With GGA-PBEsol, we obtain for Ba$_{2}$CuPdF$_{2}$ in R3m, No. 160 a resistivity at 300 K of 19.2 μΩ cm.